First-principles data

According to r2SCAN on r2SCAN+rVV10 geometries, a surface Mg atom (bonded to 5 O, and to O of the adsorbate; 1.1 Å below the adsorbate-free surface's top heavy atom; one of 3 alike) beside the adsorbed product of the step OH* + MeSO3H → O3SMe* + H2O on hydroxylated MgO(111) surface with 13.1 bridging OH groups per nm² (coverage = 1.09/nm2) (remark: the product may have lower forms) has a ground-state partial charge on Mg from Bader analysis of 1.67 e, a net Bader charge of the core-ionized magnesium atom, core-hole charge included of 2.31 e and a max–min spread in initial-state Mg 2p3/2 chemical shifts among like atoms of 0.25 eV.
At the DFT (r2SCAN) level, Mg_i in amorphous Ta₂O₅ (charge q = +2, average of all cells) (remark: a learned potential made the glass) shows a Bader charge of Mg at the transition state of migration of 1.77 e, a N↑ − N↓ at the saddle point of migration of 0 μB, a nearest-neighbor distance of Mg at the transition state of migration of 1.96 Å and a strain energy of the glass at the transition state of migration of 2.23 eV.
According to r2SCAN+rVV10, one Mg atom on free-standing monolayer 1H-WSe2 with a vacancy of one W and three of its Se neighbours (cut from the upper face) (where it lands from above) has a Mg Bader charge of 1.58 e, a Mg magnetic moment (Hirshfeld) of 0.00 μB, a total spin moment M_tot of 0 μB, a shortest Mg-Se distance of 2.51 Å and a shortest Mg-W distance of 2.89 Å.
According to DFT (r2SCAN), magnesium on a molybdenum site at a coherent twin boundary (CTB) on (112) in Mo in Im3̄m has a net atomic charge of Mg from Bader analysis, site nearest the fault plane of 1.56 e, a nearest-neighbor distance of Mg on the site nearest the fault plane of 2.778 Å, a Bader charge of Mg far from the fault of 1.56 e, a Mg nearest-neighbour distance far from the fault plane of 2.776 Å and a ΔV_rel at a site remote from the fault plane of 0.8 Å3.
At the DFT (r2SCAN) level, cleavage through a sheet of Mg on Ru sites in the (0001) plane of Ru in P63/mmc (3.95 Mg per nm² or 1 per 4 primitive cells of the plane, neutral cell, cut between atomic planes 2.13 Å apart, with Mg on the relaxed surface after cleaving) shows a net Bader charge of magnesium of 1.46 e, a minimum Mg-Ru distance of 2.772 Å and a vertical position of Mg with respect to the outermost host atom (positive outward) of 0.61 Å.